Simulation summary

With hybrid DFT (HSE06), we obtain for the (100) surface plane of BaPO3F (barium monofluorophosphate) (P21/c, No. 14) (terminated by Ba over O, from the bulk band edges) an IP of 6.72 eV.